Formula; Symmetry; Theory; Density of states within about 0.2 eV of the Fermi level [states/eV per atom]
tetragonal PdPt3Y4; P4/mmm; rMS-RPBEl; 0.544